Q: What does DFT (PBE) give for the (001) surface of Au4Ag (space group Immm) (14.7 Å film)?
A: The work function is 4.92 eV.

Q: What does BLYP give for the (100) surface of Ni2CuSn (space group Ama2) (4.2 Å film)?
A: The work function is 4.26 eV.

Q: What does DFT (PBE) give for the CoCuAl (112̄0) surface (space group P3m1, trigonal) (thickness t = 4.0 Å)?
A: The work function is 4.30 eV.

Task: estimate the DFT (PBE) result for the (010) surface of MnP-type PdSi (space group Pnma) (8.6 Å film).
Answer: work function 4.69 eV